CrAsS4(100) slab (C2/m, monoclinic), outermost layer 2 S, subsurface CrAs by r2SCAN+rVV10 -> cleavage energy 20.1 meV/Å^2, mean of the two principal surface stresses (tension positive) 0.1 N/m
RuOF2(001) slab (Immm, orthorhombic), outermost layer F, subsurface RuO by r2SCAN+rVV10 -> cleavage energy 24.8 meV/Å^2, mean of the two principal surface stresses (tension positive) 0.0 N/m
SnGeO3(100) slab (P2_1/c, monoclinic), outermost layer O, subsurface Ge by r2SCAN+rVV10 -> cleavage energy 12.5 meV/Å^2, mean of the two principal surface stresses (tension positive) 0.0 N/m
Pt2Te3(0001) slab (R-3m, rhombohedral), outermost layer Te, subsurface Pt, Te and Te by r2SCAN+rVV10 -> cleavage energy 31.1 meV/Å^2, mean of the two principal surface stresses (tension positive) 1.1 N/m
Hf2AsSe2(0001) slab (R-3m, rhombohedral), outermost layer Se, subsurface Hf by r2SCAN+rVV10 -> cleavage energy 21.9 meV/Å^2, mean of the two principal surface stresses (tension positive) 0.0 N/m
SbTe (P-3m1), (0001) surface, ending in Te over Sb, Te, Sb, Te and Sb by r2SCAN+rVV10 -> cleavage energy 20.5 meV/Å^2, mean of the two principal surface stresses (tension positive) 0.2 N/m
BiSiTe3 (R-3), (0001) surface, ending in 3 Te over Si by r2SCAN+rVV10 -> cleavage energy 17.1 meV/Å^2, mean of the two principal surface stresses (tension positive) 0.1 N/m
AsPO4(100) slab (Pnma, orthorhombic), outermost layer O (out of PO), subsurface P (out of PO) and 2 O by r2SCAN+rVV10 -> cleavage energy 66.1 meV/Å^2, position of filled surface states above the valence band edge 0.53 eV, onset of empty surface states below the bulk CB edge 0.22 eV, mean of the two principal surface stresses (tension positive) -0.3 N/m
2H-MoSe2 (P63/mmc), (0001) surface, ending in Se over Mo by r2SCAN+rVV10 -> cleavage energy 24.1 meV/Å^2, mean of the two principal surface stresses (tension positive) 0.0 N/m
Bi2Se2S(0001) slab (R-3m, rhombohedral), outermost layer Se, subsurface Bi by r2SCAN+rVV10 -> cleavage energy 18.9 meV/Å^2, mean of the two principal surface stresses (tension positive) 0.1 N/m
Ta5Te2 (I4/mmm), (001) surface, ending in Te over Ta by r2SCAN+rVV10 -> cleavage energy 33.1 meV/Å^2, mean of the two principal surface stresses (tension positive) -0.2 N/m
KB5O7(OH)2·H2O(100) slab (P2_1/c, monoclinic), outermost layer H, subsurface O2H by r2SCAN+rVV10 -> cleavage energy 38.4 meV/Å^2, onset of empty surface states below the bulk CB edge 0.30 eV, mean of the two principal surface stresses (tension positive) 0.1 N/m
Sn3O4(100) slab (P2_1/c, monoclinic), outermost layer Sn, subsurface O, O, Sn and O by r2SCAN+rVV10 -> cleavage energy 26.1 meV/Å^2, mean of the two principal surface stresses (tension positive) 0.0 N/m
PtOF2(010) slab (Pca2_1, orthorhombic), outermost layer F, subsurface F and Pt by r2SCAN+rVV10 -> cleavage energy 21.5 meV/Å^2, mean of the two principal surface stresses (tension positive) 0.1 N/m
Bi2SeS2(0001) slab (R-3m, rhombohedral), outermost layer S, subsurface Bi by r2SCAN+rVV10 -> cleavage energy 17.8 meV/Å^2, mean of the two principal surface stresses (tension positive) 0.1 N/m
FeS2O8(001) slab (C2/m, monoclinic), outermost layer O, subsurface S by r2SCAN+rVV10 (remark: The electron affinity lies outside the usual range, so it may be wrong) -> cleavage energy 18.9 meV/Å^2, mean of the two principal surface stresses (tension positive) 0.5 N/m
AlCl3(001) slab (C2/m, monoclinic), outermost layer 3 Cl, subsurface 2 Al by r2SCAN+rVV10 -> cleavage energy 13.1 meV/Å^2, mean of the two principal surface stresses (tension positive) 0.0 N/m